DFT results

When intermetallic Pd5Ni (#123) is calculated with HSE06 (remark: doubtful: the run may have ended in a false, metastable or unconverged electronic or spin state), the lowest ω_opt(Γ) (< 0 if imaginary) is -152.7 cm^-1. We ran HLE16 on BaGe2O3 (#74) and found that its theoretical smallest direct gap is 2.511 eV.